First-principles data

Rb2BaNpSe4 (P2/m, monoclinic) by r2SCAN+rVV10 -> dNN(Np–Se) 2.81 Å, dNN(Ba–Se) 3.20 Å, dNN(Rb–Se) 3.36 Å